Calculated properties

Within DD-r2SCAN, the point defect P(Al) in alpha-alumina (R-3c, no. 167) (net spin 0 μB at charge -2 and 1 μB at charge -3) (remark: one charge is never the lowest (negative U)) is found to have a ΔQ (-2/-3) of 2.98 amu^½ Å and a peak atomic displacement for the -2/-3 charge-state pair of 0.37 Å.
The point defect Fe(Hf) in m-hafnium oxide (net spin 5 μB at charge +1 and 4 μB at charge 0) was studied in hybrid DFT (HSE06) (remark: the spin is unsure), where its ΔQ (+1/0) equals 3.31 amu^½ Å and its peak atomic displacement for the +1/0 charge-state pair equals 0.21 Å.
Within HISS, the point defect Ir(Ga) in CuAu-I ordered InGaAs₂ (P-4m2, no. 115) (net spin 1 μB at charge +1 and 2 μB at charge 0) (remark: the spin is unsure) is found to have a ΔQ (+1/0) of 2.90 amu^½ Å and a peak atomic displacement for the +1/0 charge-state pair of 0.12 Å.
The point defect Co(Si) in 4H-silicon carbide (P6₃mc, no. 186) (on the hexagonal site of Si, net spin 1 μB at charge 0 and 2 μB at charge -1, in a metastable form at charge -1) was studied in DD-r2SCAN, where its ΔQ (0/-1) equals 0.77 amu^½ Å and its peak atomic displacement for the 0/-1 charge-state pair equals 0.08 Å.